crystal	symmetry	case	functional	remark	result	expt.
PdCuGaO4	Imma, orthorhombic	cobalt incorporated on the palladium sublattice (CoPd), 1 out of 4	DFT-PBEsol	-	calculated energy gap between occupied and unoccupied states 0.000 eV	-
La3CrO	Pm-3m, cubic	-	DFT-r2SCAN	-	V/N 26.0 Å3/atom	-
N5S5Cl	C2/c, monoclinic	carbon incorporated on the nitrogen sublattice (CN) (site 1 of 3), 1 out of 20	r2SCAN0	doubtful	calculated max. energy gap near E_F 1.929 eV	-
Ba2MgZn3Ga4	P-4m2, tetragonal	neutral gallium-site vacancy (VGa) (site 1 of 3), 30-atom simulation cell	r2SCAN+SOC	-	average DOS within approximately ±0.4 eV of the Fermi level 0.483 states/eV per atom	-
Y2PtAg	P4/mmm, tetragonal	(110) facet, film 7.4 angstroms in thickness	DFT-HSE06	doubtful: it includes the strain energy of another functional's geometry	surface energy γ 1.03 J m⁻²	-
LaSc2O4	Fd-3m, cubic	neutral scandium antisite on the lanthanum site (ScLa), 56-atom simulation cell	DFT-PBEsol	-	average DOS within approximately ±0.4 eV of the Fermi level 0.406 states/eV per atom	-
Zr2VCN2	Imm2, orthorhombic	(010) facet, film 4.5 angstroms in thickness	DFT-PBEsol	-	mean NN distance 2.102 Å; z_max − z_min of the slab's atomic positions 2.427 Å; smallest interatomic separation 1.992 Å	-
Hf2ZrTaS8	Cm	As substituting for S (site 6 of 8), 1 in 16	r2SCAN+D3(BJ)	-	energy of substitution 1.92 eV	-
Sc2Se3	R-3m	-	HLE17	-	calculated max. energy gap near E_F 1.565 eV; calculated energy gap between occupied and unoccupied states 1.565 eV	Sc2Se3 (Fddd): band gap 2.13 eV
Y2CoRh3B4C2	C222, orthorhombic	-	DFT-PBEsol	-	calculated band gap 0.00 eV	-
TaV2Mn3	P4/mmm	neutral V vacancy, 24-atom cell, from the pure elements	AM05	doubtful: it includes the strain energy of another functional's geometry	formation energy 4.90 eV	-
Pt2CuGa	I4/mmm	(100) surface, 6.0 Å film	DFT (LDA)	-	average DOS within approximately ±0.2 eV of the Fermi level 0.387 states/eV per atom	-
Mg2CdS3	Fdd2, orthorhombic	(010) facet, film 18.1 angstroms in thickness	PET-OMAD-S (machine-learned potential)	-	surface energy γ 0.52 J m⁻²	-
YB2C2	I4/mcm, tetragonal	tantalum incorporated on the yttrium sublattice (TaY), 1 out of 8	HISS	-	average DOS within approximately ±0.4 eV of the Fermi level 0.129 states/eV per atom	-
CaMg2S3	Immm	(010) surface, 8.1 Å film	SCAN+rVV10	doubtful: it includes the strain energy of another functional's geometry	surface energy γ 0.56 J m⁻²	-
Cr2ZrS4	C2/m	-	LDA+SOC	-	net spin moment 0.80 Bohr magnetons per atom	-
Mg4Zn3	P63/m	(0001) surface, 4.6 Å film	DFT-r2SCAN	-	surface energy γ 0.74 J m⁻²	-
CuSO3	C2/m, monoclinic	neutral copper self-interstitial (Cu_i), relative to the pure elements, supercell of 30 atoms	r2SCAN+D3(BJ)	doubtful: it includes the strain energy of another functional's geometry	formation energy 0.86 eV	-
Ag2AlBS4	C2, monoclinic	-	DFT-HSE06	-	electron band mass 0.25 m_e	-
VNi5	-	slab model of the (110) surface, film thickness ~9 Å, {311}-oriented with respect to the parent cubic axes	DFT-PBEsol	-	average DOS within approximately ±0.2 eV of the Fermi level 1.078 states/eV per atom	-
Nb3V	Fm-3m, cubic	(110) facet, film 6.8 angstroms in thickness	HLE17	doubtful: the run may have ended in a false, metastable or unconverged electronic or spin state	E_vac − E_F 4.71 eV	-
Mg2Sn5	P4/mbm, tetragonal	(100) facet, film 5.2 angstroms in thickness	WC	doubtful: it includes the strain energy of another functional's geometry	surface energy γ 0.63 J m⁻²	-
YRuO3	Pnma	(001) surface, 7.7 Å film	DFT-HSE06	-	net spin moment 0.47 Bohr magnetons per atom	-
TiPo	P63/mmc	-	TM	-	average DOS within approximately ±0.4 eV of the Fermi level 0.950 states/eV per atom	-
Sr3Al2Si2	Immm, orthorhombic	(010) facet, film 4.8 angstroms in thickness	DFT-PBEsol	-	surface energy γ 0.81 J m⁻²	-
BeSb2	C2/c, monoclinic	lead incorporated on the antimony sublattice (PbSb) (site 4 of 5), with 2.08% lead	DFT-HSE06	doubtful	calculated max. energy gap near E_F 0.479 eV; calculated energy gap between occupied and unoccupied states 0.000 eV	-
MgCdHg2Te4	P4mm, tetragonal	-	DFT-r2SCAN	-	V/N 28.6 Å3/atom	-
TaAsTe	Immm, orthorhombic	-	MACE-MPA-0 (machine-learned potential)	-	enthalpy of formation -0.42 eV per atom	-
LaZrPd6	P4/mmm, tetragonal	neutral palladium antisite on the zirconium site (PdZr), relative to the pure elements, supercell of 32 atoms	DFT-HSE06	doubtful: it includes the strain energy of another functional's geometry	formation energy 3.75 eV	-
V11Fe	C2/m	-	DFT-r2SCAN	-	lattice parameter a 7.260 Å; b-axis lattice constant 12.43 Å; c lattice constant 4.202 Å	-
HfNbCN	P4mm	P substituting for N (site 1 of 4), 12.5% P	DFT-r2SCAN	-	lattice parameter a 3.183 Å; c lattice constant 19.54 Å; doped-site bond distance d_avg, averaged over the 6 nearest neighbours 2.683 Å; relative variation of the volume per atom 7.410 %	-
In4NAs3	Amm2	neutral In vacancy (next to 2 N), 32-atom cell, from the pure elements	DFT-HSE06	doubtful: it includes the strain energy of another functional's geometry	formation energy 3.04 eV	-